Computed values

* L12 Pt3Sn (Pm-3m), +5.4% shear strain between [110] and [001]: HISS calculated E_gap 0.00 eV
* ordered Ge0.5Si3.5C (Imm2, #44), in the SnSi7C2 lattice: GFN1-xTB (tight binding) (remark: doubtful: it relaxed to a cell whose proportions differ from the given one's by over 8%) calculated E_gap 0.00 eV
* InAl3SbAs3 (Pmm2, #25): HSE06 calculated E_gap 1.47 eV
* γ-InSe (R3m), +1.2% biaxial strain in the (10-10) plane: HSE06+D3 calculated E_gap 1.23 eV [measured: unstrained InSe (γ, R3m): band gap 1.25 eV (single crystal, 298 K, PL peak energy, exfoliated multilayer flake about 20 nm thick, photoluminescence)]
* Si2H6Zn (P2_1/c, #14): rVV10 calculated E_gap 2.45 eV
* intermetallic Ti4CoCu8Al3 (P4/mmm, #123), under 16 GPa pressure: PBEsol+SOC calculated E_gap 0.00 eV
* ruthenium palladium antimonide RuPdSb (F-43m, #216): MS1 calculated E_gap 0.00 eV
* ScP (P-6m2), -1.5% uniaxial strain along [11-20]: PBEsol calculated E_gap 0.00 eV [measured: unstrained ScP (Fm-3m): band gap 1.1 eV (p to d gap)]
* RbNa2Au3BiAs (R3m, #160): PBEsol (remark: doubtful: the gap is so narrow that the bands may be crossed or inverted) calculated E_gap 0.06 eV
* BaPbHgO2Cl2 (Cm, #8): HSE06 calculated E_gap 4.02 eV
* ordered MgS0.125Se0.875 (P3m1, #156), -1.5% biaxial strain parallel to (0001): HSE06 calculated E_gap 3.71 eV
* strontium magnesium iridium silicide SrMg2Ir4Si4 (I-42m, #121), under 2.5 GPa pressure: MS0 calculated E_gap 0.00 eV
* ilmenite NiTiO3: PBEsol+U calculated E_gap 2.97 eV
* Ga2SiGeO6 (P31m): DSH calculated E_gap 6.00 eV
* nickel gallium sulfide Ni2GaS3 (Cc, #9): PBEsol+DMFT calculated E_gap 0.00 eV
* indium gallium telluride InGa2Te3 (C2/m, #12): rev-vdW-DF2 calculated E_gap 0.66 eV
* TaV7 (I4/mmm), +4.5% shear strain between [001] and [100]: HSE12s+SOC calculated E_gap 0.00 eV
* C16H4Cl4N4 (P-1), at 6 GPa: HSE06+D3 calculated E_gap 2.22 eV
* LaYScAlO6 (R3, #146), uniaxial strain ∥ [11-20]: -1.5%: HSE06 calculated E_gap 6.01 eV
* Cs2HfBr5I (I4mm, #107), +1% biaxial strain parallel to (110): HSE06 calculated E_gap 3.88 eV
* RuOCl2 (Immm, #71), under 6 GPa pressure: vdW-DF-cx calculated E_gap 0.00 eV
* SiSe2 (P63/mmc): MGGAC calculated E_gap 0.00 eV [measured: SiSe2 (phase not stated): band gap 2.4 eV]
* scandium copper carbide Sc2CuC2 (C2/m, #12), uniaxial strain ∥ [001]: -3%: HSE06 calculated E_gap 0.00 eV
* titanium vanadium carbide TiV5C4 (P4/m, #83): BLYP calculated E_gap 0.00 eV
* Ta2MoS5Se (Cm, #8), +3% shear deformation between [100] and [010]: HSE06+D3(BJ) calculated E_gap 0.00 eV
* BaPbAl4Se4Te4 (C222, #21): GW (G0W0 from HSE06) calculated E_gap 2.72 eV
* wolframite-type InVO4, +2% biaxial strain parallel to (100): mBJ calculated E_gap 2.32 eV
* XeCl4 (I4/m, #87), under 4 GPa pressure: RS-DDH+SOC calculated E_gap 3.74 eV
* cadmium iron oxide CdFe2O4 (Imma, #74): HSE03 calculated E_gap 2.32 eV [measured: CdFe2O4 (Fd-3m): band gap 2.3 eV (n-type)]
* gallium aluminum selenide GaAlSe3 (Cmc2_1, #36), uniaxial strain ∥ [001]: +1%: HSE06+D3(BJ) calculated E_gap 1.74 eV
* PSe2 (C2, #5): LDA calculated E_gap 1.20 eV
* Bi4As2Se3 (P-3m1, #164), uniaxial strain ∥ [1-100]: +0.75%: r2SCANh calculated E_gap 0.92 eV